Calculated properties

When the gas-phase dissociative ionization e⁻ + GaMe(dmae) → Ga(dmae)⁺ + CH3 + 2 e⁻ (dmae: 2-dimethylaminoethoxo) is calculated with B2GP-PLYP-D3(BJ)//ωB97X-D3(BJ) (remark: not checked against measurements), the Eth (thermochemical, 0 K) is 8.51 eV.

When the Ag_Al defect in nickel monoaluminide (Pm-3m, No. 221) is calculated with DFT-PBEsol (remark: not checked against measurements), the formation energy relative to the most stable Ag site in the extreme Ni-rich limit, where a native defect has zero formation energy is 0.00 eV, the formation energy relative to the most stable Ag site in the extreme Al-rich limit, where a native defect has zero formation energy is 0.93 eV and the E_f − E_f,min for Ag sites at mid-range chemical potentials is 0.00 eV.

We ran DFT-HSE06 on the P_N–v_N pair in wurtzite gallium(III) nitride (ground-state configuration in each charge state) (remark: not checked against measurements) and found that its lowest eigenvalue of the elastic dipole tensor in charge state 0 (positive for lattice expansion) is 10.0 eV, its middle principal value of the elastic dipole tensor Pij at q = 0 (positive = expands the crystal) is 11.4 eV and its highest principal component of the elastic dipole tensor, P_max (charge state 0, positive for expansion of the host) is 23.5 eV.

When gaseous Mo(CH3O)(OH)Cl2 is calculated with PW6B95-D3(BJ)//ωB97X-D3(BJ) (remark: the singlet is spin-contaminated, so the true gap may be twice this), the energy of the singlet state with respect to the triplet state is 32.5 kJ mol⁻¹.

When the CpRh(C2H4)2/purge/H2/purge sequence for thermal Rh ALD on Rh(111) (doses: 10 Pa for 2 s then 100 Pa for 10 s, with 5 s purges) is calculated with a mean-field microkinetic model on r²SCAN+rVV10//rev-vdW-DF2 (worse than guessing on published processes) (remark: this model missed its lab check; the model has no sink for the precursor's carbon, so any that stays limits growth; the slab's lower magnetic state isn't used; no growth of Rh; that may be false, as this functional puts deposition too far uphill; not yet steady), the net Rh gain per ALD cycle at a substrate temperature of 100 °C is 0.0083 atoms/nm².

When the gas-phase DEA reaction SiFClI2 + e⁻ → SiFClI⁻ + I is calculated with CCSD(T)//ωB97X-D3(BJ) (remark: not checked against measurements), the Eth (thermochemical, 0 K) is 0.07 eV.

When an O atom (bonded to 3 Ga; 2.52 Å from the defect) at an O vacancy (charge +2; the missing O was bonded to 3 Ga; nearest metals Ga at 2.2 Å, Ga at 2.4 Å, Ga at 2.7 Å, Ga at 3.4 Å and Ga at 3.5 Å) in amorphous Ga2O3 is calculated with DFT-r2SCAN (remark: not checked against measurements; a learned potential made the glass; without the cell's charged background, about 0.2 eV higher per unit of positive charge; with the core hole its sign may differ), the initial-state contribution to the O 1s binding energy shift from the average over O atoms in the defect-free film is 0.09 eV and the initial-state O 1s core-level binding energy shift relative to the same atom in the defect-free structure is 0.16 eV.

We ran r²SCAN+rVV10 on the reaction [C6H4N3]* + MoCl5 → Cl* + [C6H4N3]MoCl4 at a full inhibitor layer of benzotriazole (bound by benzotriazole + NH2* → C6H4N3* + NH3; 3.4 per nm²), less one molecule per cell, on amorphous Si3N4 surface with 4.3 NH2 nm⁻² and 4.3 NH nm⁻² (in-plane cell area 1.16 nm²) (remark: one patch of a glass that a learned potential made; the slab has a lower form) and found that its Bader charge of the reacting Si atom at the transition state is 3.06 e, its Bader charge of the reacting N atom at the transition state is -0.17 e, its Bader charge of the reacting Mo atom at the transition state is 2.12 e and its Bader charge of the reacting Cl atom at the transition state is -0.64 e.

We ran r²SCAN+rVV10 on one Ne atom in a-SiN:H with 20 at.% H (Si44N62H26 model) (deepest energy well in a single cell, centered 2.94 Å from the closest atom of the undisturbed matrix, with a closest contact of 2.94 Å between Ne and H) (remark: not checked against measurements; the glass is a bond-switching model) and found that its dissolution energy (referenced to the free gas, negative if favorable) is -0.14 eV and its zero-point correction to the dissolution energy is 0.01 eV.

When a C atom (in C8H12HfNO2; bonded to H and 2 O) of the adsorbed product of the step O-Hf(C5H5)(NMe2)2* + HCOOH → O-Hf(C5H5)(NMe2)(O2CH)* + HNMe2 (earlier: HfCp(NMe2)3 binds at O-H and loses NMe2 as HNMe2) on α-cristobalite SiO2(101) with 4.9 single silanols per nm² (coverage 0.61 per nm²) is calculated with r²SCAN ΔSCF on r²SCAN+rVV10 geometries (remark: not checked against measurements; the product may have lower forms; less sure, as electrons probably drifted into a level that the hole pulls down), the ΔBE(C 1s) vs. C bonded to H and 2 O in HCOOH(g) is -1.41 eV and the final-state (screening) part of the C 1s shift (relative to C bonded to H and 2 O in gaseous HCOOH) is -1.89 eV.

When a pseudomorphic Rh overlayer on Au(100) is calculated with r²SCAN+rVV10 (remark: this method missed its lab check on wetting), the energy per atom to add ML 1, referenced to strain-free bulk metal (negative if wetting) is 1.20 eV, the incremental formation energy per atom of layer 2 vs. unstrained bulk metal is -0.13 eV, the incremental formation energy per atom of layer 3 vs. unstrained bulk metal is 0.28 eV, the γ(1 ML/substrate) − γ(bare substrate), with μ_metal = E_bulk is 2.29 J/m^2, the per-atom atomization energy of the first adsorbed monolayer, to free atoms and the bare substrate is 4.58 eV and the burial energy per atom of the first monolayer, below the substrate's top layer is -0.68 eV.

We ran r²SCAN+rVV10//rev-vdW-DF2 on B–O bond cleavage in adsorbed BO, leaving B* and O*, on Al3Ti(110) with Al termination (remark: the same calculation in rev-vdW-DF2 missed its lab check) and found that its ETS − EIS, with the adsorbed reactant as initial state is 1.40 eV.

We ran PBEsol + defect scattering theory on the Ga_Co defect in cobalt monosilicide (P2_13, No. 198) (remark: not checked against measurements; only the initial slope, as a whole at.% may add far less; may not be converged with the cell's size) and found that its residual resistivity per atomic percent in the dilute limit is 1300 μΩ cm per at.%.

When Li on Ga's site in ZnInGaO4 (R3m) (ordered model, charge -2) is calculated with DFT-r2SCAN, the Li off-site displacement Δr is 0.02 Å.

We ran r²SCAN+rVV10 on tetragonal P42/nmc Hf0.5Zr0.5O2 with Dy substituting 18.8% of the cation sites and charge-compensating vacancies on 4.69% of the O sites (zero stress, one Hf13Zr13Dy6O61 special quasirandom structure (SQS)) (remark: the tetragonal cell is distorted, and is tetragonal only on average; nearer to cubic than to tetragonal) and found that its average QTAIM atomic charge of Dy is 2.22 e, its average QTAIM atomic charge of Hf is 2.73 e, its average QTAIM atomic charge of Zr is 2.69 e and its average QTAIM atomic charge of O is -1.37 e.

When an inhibitor layer of acetone (bound by acetone → C3H5O* + ½ H2) on clean Mo(110) (in-plane cell area 1.54 nm²) is calculated with RPBE//r²SCAN+rVV10 (remark: r2SCAN+rVV10 missed its lab check on layers' densities and losses), the mean reaction energy of the molecules added between 3.9 and 4.6 per nm² is 1.45 eV and the mean reaction energy of the molecules added between 4.6 and 5.2 per nm² is 1.55 eV.

We ran DFT-r2SCAN on the Cl_N defect in zinc-blende boron nitride (net charge: +1, unpaired electrons: 1) and found that its Cl self-force constant along the softest principal axis is 23.8 eV/Å², its middle eigenvalue of the on-site force-constant matrix of Cl is 29.0 eV/Å² and its on-site force constant of Cl along the stiffest direction is 29.0 eV/Å².

We ran DFT-PBEsol on oxygen-deficient m-HfO2, S.G. P21/c, 3.12% of the oxygen sublattice vacant without charge compensation (coherent with the polar phase's (111) plane at -2% biaxial strain, in its own energetically preferred orientation, Hf32O62 simulation cell) (remark: not checked against measurements; the monoclinic phase is strongly distorted) and found that its pseudocubic lattice parameter, shortest axis is 5.020 Å, its intermediate pseudocubic lattice parameter is 5.138 Å and its longest pseudocubic lattice constant is 5.321 Å.

We ran r²SCAN-D4//PBE0-D3(BJ) on the gas-phase reaction SiBr3I → SiBr3 + I and found that its ΔH_298K of reaction is 268.7 kJ mol⁻¹.

We ran RPBE//r²SCAN+rVV10 on the reaction H* + H* → H2(g) (recombinative desorption) at an adatom and the nearest rest atom (N-H and In-H) on InN (0001) growth surface, 2×2, with N adatoms and H surface coverage (in-plane supercell area 1.30 nm²) (remark: not checked against measurements; a structure isn't fully relaxed) and found that its reaction energy ΔEr to the isolated products is 2.15 eV and its E_des of the gaseous product is -0.01 eV.

When gaseous IrF (name: iridium monofluoride) is calculated with ωB97M-V//ωB97X-D3(BJ) (remark: the singlet is spin-contaminated, so the true gap is probably about twice this), the ΔE_elec(singlet − triplet) is 0.34 eV.

We ran transition-state theory on PBE0-D3(BJ) on the gas-phase reaction Ru(EtCp)2 + NH3 → Ru(EtCp)(NH2) + EtCpH (remark: not checked against measurements; the saddle lies below the separated products; the barrier from the reactants' complex may be much higher) and found that its log10 k_eff (s⁻¹) per molecule at 100 Pa co-reactant pressure and 200 °C is -22.4, its log10 k_eff (s⁻¹) per molecule at 100 Pa co-reactant pressure and 300 °C is -17.2 and its log10 k_eff (s⁻¹) per molecule at 100 Pa co-reactant pressure and 400 °C is -14.3.

We ran HISS on the S_O defect in alpha-aluminium oxide (R-3c, No. 167) (total magnetic moment 0 μB for q = +4 and 1 μB for q = +3) (remark: it has rearranged away from the named sites; one charge is never the lowest (negative U); an unsure charge correction; such values missed their lab check) and found that its Eem^vert (e⁻ capture, initial q = +4) is 2.67 eV, its vertical photoionisation energy for electron release from charge state +3 is 8.14 eV, its vertical emission energy for radiative hole capture at charge state +3 is 1.31 eV and its vertical photoionisation energy for hole release from charge state +4 is 6.77 eV.

When the Ni_In defect in c-indium sesquioxide (charge -1, spin 1, on the In site with 6 O at a mean 2.18 Å, about S6 symmetry, nucleus: Ni with 6 O at 2.15 Å, part of the defect and with the most spin) is calculated with DFT-HSE06 (remark: transition-metal guests' couplings missed their lab check; the orbital term is left out, and may be large), the axial nickel-61 hyperfine coupling constant b (convention A∥ = a + 2b) is 6.83 MHz.

We ran ωB97M-V//ωB97X-D3(BJ) on the process IrOF4(g) + e⁻ → IrF4(g) + O⁺(g) + 2e⁻ (remark: not checked against measurements) and found that its Eth (thermochemical, 0 K) is 16.22 eV.

When a freestanding ZrO2 membrane with (001) faces and 4 cation layers, derived from the monoclinic P21/c polymorph (after in-plane lattice relaxation, areas referred to the as-cut slab, bare surfaces) is calculated with PBEsol on r²SCAN+rVV10 geometries (remark: not checked against measurements; the film left that phase as it relaxed, and what it became depends on the search), the slab energy in excess of the bulk crystal divided by the total area of both surfaces is 0.949 J/m^2, the excess energy over the monoclinic bulk crystal (space group P21/c) is 397.5 meV per cation and the absolute vacuum-level difference between the two surfaces is 0.00 eV.

We ran DFT-r2SCAN on Mn_i migration in ditantalum nitride (P-31m, No. 162) (remark: not checked against measurements) and found that its Em in the (001) plane is 1.04 eV, its migration barrier in all three dimensions is 1.31 eV, its solution energy at the highest saddle point, relative to bulk Mn is 6.70 eV, its true interstitial energy above the ground-state configuration on a host lattice site is 0.03 eV and its direct interstitial hopping barrier (no intermediate substitutional configuration) is 1.01 eV.

When In-substituted wurtzite AlN (8.33% cation-site substitution) ((0001) epitaxial film, -1% biaxial strain, alloy modeled by one Al44In4N48 SQS, polarization reversal of 48 formula units along the lowest path found without constraints) is calculated with DFT-r2SCAN (remark: not checked against measurements), the polarisation switching barrier is 92.9 meV per formula unit.

When the gas-phase dissociative ionization e⁻ + InPhCl2 → InCl2⁺ + Ph + 2 e⁻ is calculated with PBE0-D3(BJ)//ωB97X-D3(BJ) (remark: not checked against measurements), the Eth (thermochemical, 0 K) is 11.11 eV.

We ran r²SCAN-D4//ωB97X-D3(BJ) on the vapor-phase elimination of atomic H from TiHCl2 to give TiCl2 (remark: not checked against measurements) and found that its energy required to break the bond at T = 0 K is 2.50 eV.

When an isolated pair of neutral Fe and As atoms (lowest electronic state found, relative to the separate atoms) is calculated with scalar-relativistic CCSD(T) (remark: not checked against measurements), the interaction potential at an internuclear distance of 0.4 Å is 2707.1 eV, the interaction potential at an internuclear distance of 0.45 Å is 1878.6 eV, the interaction potential at an internuclear distance of 0.5 Å is 1347.5 eV, the interaction potential at an internuclear distance of 0.6 Å is 757.1 eV, the interaction potential at an internuclear distance of 0.7 Å is 452.9 eV and the interaction potential at an internuclear distance of 0.8 Å is 275.3 eV.

When Pd2 Zn1 (Pnma, No. 62) is calculated with rev-vdW-DF2 (remark: not checked against measurements; counts from a falsely ferromagnetic state of an element), the ΔHf(298 K), harmonic approximation is -0.457 eV/atom.